DFT results

Within rev-vdW-DF2, Si-terminated PtSi(011) with subsurface interstitial O (lattice parameters ordered b < a < c, 1.3 atoms nm⁻² O, minimum-energy site 2.37–4.73 Å into the slab) is found to have a signed vertical distance of O above the clean slab's top atoms of -5.15 angstrom, an O–Si NN distance of 1.67 angstrom and a net Bader charge of O of -1.55 e.

Within rev-vdW-DF2, the oxygen atom adsorbed on the (111) surface of platinum (7 O adatoms per cell (14.8 nm⁻²), the most weakly bound one in its preferred site while the rest remain adsorbed) (remark: metastable, as a structure with a displaced host atom lies over 1 eV lower) is found to have a signed vertical distance of O above the clean slab's top atoms of 1.20 angstrom, an O–Pt NN distance of 2.04 angstrom, a distance between O and its nearest O neighbour in the adsorbed layer of 2.79 angstrom and a net Bader charge of O of -0.60 e.